Computed values

When N on S's site next to Nb on Mo's site in 2H-MoS2 (P63/mmc) (2H polytype, at the measured lattice, charge 0, atom: Mo with 1 N at 2.00 Å and 5 S at 2.40 to 2.43 Å, 2.0 Å from the defect) is calculated with r²SCAN ΔSCF (remark: such values missed their lab check, which had only other elements), the E$_{B}$(Mo 3d) − E$_{B}$(Mo 3d, perfect crystal) is -0.11 eV, the initial-state contribution to the Mo 3d core-level shift relative to the perfect crystal is -0.08 eV and the core-hole screening component of the molybdenum 3d XPS chemical shift vs. the defect-free crystal is -0.03 eV.